Simulation summary

hodgkinsonite (Zn2MnSiO4(OH)2) was studied in r2SCAN+U, where its Pugh's ductility index (B/G) equals 2.29, its longitudinal elastic wave velocity (vl) equals 5.74 km/s, its S-wave velocity VS equals 3.02 km/s, its vm equals 3.38 km/s, its Debye temperature TD equals 458 K and its lower limit of lattice thermal conductivity equals 1.4 W/m-K.
Within r²SCAN, Pd2ZrTe4 [Cmcm, no. 63] is found to have a Pd 4d orbital occupancy per atom of 9.3, an occupied Pd 4d band centre relative to EF of -3.06 eV, a Zr 4d orbital occupancy per atom of 2.9, an occupied Zr 4d band centre relative to EF of -2.62 eV, a Te 5s orbital occupancy per atom of 1.8 and an occupied Te 5s band centre relative to EF of -11.62 eV.
Ce6TiSi2S14 [P3, no. 143] was studied in r²SCAN, where its depth of the other spin channel's band edge below the valence band maximum equals 1.72 eV and its energy of the other spin channel's band edge above the conduction band minimum equals 0.27 eV.
Within r²SCAN, NbCrGaC [P-3m1] is found to have a ⟨V_Bader⟩(Nb) of 13.6 Å^3, a ⟨V_Bader⟩(Cr) of 10.0 Å^3, a ⟨V_Bader⟩(Ga) of 19.1 Å^3 and a ⟨V_Bader⟩(C) of 10.8 Å^3.
BaPtBi3 [Pmn21, no. 31] was studied in r2SCAN+rVV10, where its Re(ε) at 633 nm equals 0.36 and its imaginary part of the dielectric constant at a wavelength of 633 nm equals 18.
Within r²SCAN, Sc5Ni2Sb [I4/mcm, no. 140] is found to have a ΔHf of -0.57 eV atom⁻¹.
VCrPt14 [P4/mmm, no. 123] was studied in r²SCAN, where its net magnetic moment μ equals 0.00 Bohr magnetons per atom.
Rb2Pu2TiSe6 [C2/m, no. 12] was studied in r2SCAN+rVV10, where its Bader partial charge averaged over Rb sites equals 0.81 e, its Bader partial charge averaged over Pu sites equals 1.72 e, its Bader partial charge averaged over Ti sites equals 1.77 e and its Bader partial charge averaged over Se sites equals -1.14 e.